N dangling bond (backed by three Ga) near the interface of SiO₂ on the polar faces of Al₀.₂₅Ga₀.₇₅N, 0.9 Å into the Al0.25Ga0.75N from interface 2, the N face, (000-1), of Al0.25Ga0.75N against SiO2, total charge 0, reaction: N-H + H′2 → N-H′ + HH′ | DFT-r2SCAN (remark: one path at one site in one model; only H's modes are counted; not checked against measurements) | ΔE_ZPE‡ (forward, H) 0.012 eV | ZPE correction to the forward barrier (D) 0.009 eV | ΔE_ZPE,rev (H) 0.012 eV | ΔZPE of the reverse barrier with deuterium 0.008 eV | ZPE correction to the reaction energy (H) 0.000 eV | change in reaction energy due to zero-point energy, deuterated 0.000 eV
near-interface Si dangling bond with three O back-bonds at SiO₂/Si(001), 3.1 Å into the amorphous SiO2 from interface 1, total charge 0, reaction: Si-F + H2O → Si-OH + HF | DFT-r2SCAN (remark: one path at one site in one model; only H's modes are counted; not checked against measurements) | ΔE_ZPE‡ (forward, H) -0.147 eV | ZPE correction to the forward barrier (D) -0.104 eV | ΔE_ZPE,rev (H) -0.118 eV | ΔZPE of the reverse barrier with deuterium -0.083 eV | ZPE correction to the reaction energy (H) -0.029 eV | change in reaction energy due to zero-point energy, deuterated -0.021 eV
silicon dangling bond back-bonded to three silicon atoms near the interface of HfO₂ with Si(001), 0.6 Å into the Si from interface 1, the upper (001) face of Si against HfO2, total charge 0, reaction: Si-F + H2O → Si-OH + HF | DFT-r2SCAN (remark: one path at one site in one model; the bonds that change differ from those named; an end point may not be fully relaxed; the path dips below its end; only H's modes are counted, with one too many at the saddle; not checked against measurements) | ΔE_ZPE‡ (forward, H) -0.011 eV | ZPE correction to the forward barrier (D) -0.008 eV | ΔE_ZPE,rev (H) 0.059 eV | ΔZPE of the reverse barrier with deuterium 0.042 eV | ZPE correction to the reaction energy (H) -0.070 eV | change in reaction energy due to zero-point energy, deuterated -0.050 eV
regular oxygen atom near the interface of Si₄O₅N₂ on silicon(001), 0.5 Å into the amorphous Si4O5N2 from interface 2, total charge +1, reaction: H in a bond of the channel → H on the interface's O | DFT-r2SCAN (remark: one path at one site in one model; only H's modes are counted; not checked against measurements) | ΔE_ZPE‡ (forward, H) -0.084 eV | ZPE correction to the forward barrier (D) -0.059 eV | ΔE_ZPE,rev (H) -0.177 eV | ΔZPE of the reverse barrier with deuterium -0.125 eV | ZPE correction to the reaction energy (H) 0.093 eV | change in reaction energy due to zero-point energy, deuterated 0.066 eV